Formula & Symmetry & Functional & Result \\
\hline
CaCoF4 & I41/a & r2SCAN+U & cobalt 3d occupation number per atom 7.1; mean energy of the filled cobalt 3d states measured from the valence band edge -2.09 eV; fluorine 2p occupation number per atom 5.8; mean energy of the filled fluorine 2p states measured from the valence band edge -3.48 eV \\
Cs$_{2}$Te$_{5}$ & Cmcm, no. 63 & r2SCAN+rVV10 & electron band mass 0.35 mₑ \\